Computed values

formula	method	Ru-P distance in the transition state (breaking bond) [Å]	magnitude of the transition state's imaginary frequency (rigid slab) [cm-1]	net Bader charge on the adsorbate in the transition state [e]	zero-point correction to the forward barrier [eV]
dissociation step *RuH(PF<sub>3</sub>)<sub>2</sub> → *RuH(PF<sub>3</sub>) + *PF<sub>3</sub> on the (110) facet of RuAl terminated by both Al and Ru	rev-vdW-DF2	3.06	20	-0.83	-0.01